Calculated properties

PuRu2 [Fd-3m] by DFT-r2SCAN (remark: doubtful; without LO-TO splitting) → top zone-centre optical mode 266 1/cm